Q: What does r²SCAN+U give for La2NiMnO6 [P21/c]?
A: The formation energy is -2.79 eV per atom.

Task: estimate the PBEsol result for Li5CuS3 [P3m1].
Answer: rise of pressure for each kelvin at fixed volume and 300 K by PBEsol 3.58 MPa/K